{"compound": "otherwise H-terminated Si(110)", "system": "reaction Si(SiH3)4(g) → Si(SiH3)3* + SiH3* (dissociative adsorption) at two bonded surface atoms (bare Si and bare Si), simulation cell of area 1.25 nm²", "method": "transition-state theory on rev-vdW-DF2//r2SCAN+rVV10", "remark": "r2SCAN+rVV10 missed its lab check on barriers", "log_10 k(400 °C) for barrier crossing by the adsorbed reactant (k in s⁻¹)": 8.4, "log_10 k(600 °C) for barrier crossing by the adsorbed reactant (k in s⁻¹)": 9.3, "log_10 k(800 °C) for barrier crossing by the adsorbed reactant (k in s⁻¹)": 9.9, "log_10 k(1000 °C) for barrier crossing by the adsorbed reactant (k in s⁻¹)": 10.4}
{"compound": "germanium (100)-(2×1) with a single bromine on each dimer atom", "system": "etch step (*Ge)GeBr3 + F(g) → *Ge• + GeBr3F(g) (F• breaking the last Ge-Ge back bond; once the site has reacted with 2 Br2), cell area 1.28 nm²", "method": "transition-state theory on HSE06-D3(BJ)//r2SCAN+rVV10", "remark": "this method missed its lab check on barriers; includes the strain of a crowded layer; semilocal DFT tends to lower or remove radicals' barriers", "base-10 logarithm of the forward rate constant in s⁻¹ at 25 °C, with the adsorbed state as the initial state": 10.3, "base-10 logarithm of the forward rate constant in s⁻¹ at 250 °C, with the adsorbed state as the initial state": 11.1, "base-10 logarithm of the forward rate constant in s⁻¹ at 600 °C, with the adsorbed state as the initial state": 11.6}
{"compound": "α-cristobalite SiO2(101) surface with 4.9 single silanol groups/nm²", "system": "reaction O-B(OiPr)2* + H2O → O-B(OH)(OiPr)* + iPrOH (co-reactant's ligand exchange; following O-H* + B(OiPr)3 → O-B(OiPr)2* + iPrOH; the grafted B is bonded to one O of the surface), simulation cell of area 1.63 nm²", "method": "transition-state theory on HSE06-D3(BJ)//r2SCAN+rVV10", "remark": "r2SCAN+rVV10 missed its lab check on barriers; the products lie above the transition state", "log_10 k(300 °C) for barrier crossing by the adsorbed reactant (k in s⁻¹)": 5.7, "log_10 k(400 °C) for barrier crossing by the adsorbed reactant (k in s⁻¹)": 6.5}
{"compound": "β-Si3N4(0001) with 6.0 NH2 and 6.0 NH per nm²", "system": "etch step (*N)2(*NH)SiCl + HF(g) → (*N)2SiClF···*NH2 (HF adding across the Si-N back bond (to *NH)), 1.50 nm² cell", "method": "transition-state theory on rev-vdW-DF2//r2SCAN+rVV10", "remark": "r2SCAN+rVV10 missed its lab check on barriers; a higher saddle may lie on the way", "log10 of the forward rate constant (s⁻¹) at 25 °C, starting from the adsorbed reactant": -14.1, "log10 of the forward rate constant (s⁻¹) at 250 °C, starting from the adsorbed reactant": -2.7}